Calculated properties

## GaN (gallium(III) nitride), beryllium on the gallium site adjacent to a gallium vacancy, charge -2, spin 1, about C1 symmetry, nucleus: Ga with 4 N at 1.93 to 1.97 Å, 1.93 Å from the atom with the most spin
DD-PBE0 on HSE06 geometries results
quadrupole coupling eQVzz/h of ⁶⁹Ga: -11.9 MHz
net spin on the atom (in its Voronoi cell): -0.001 electrons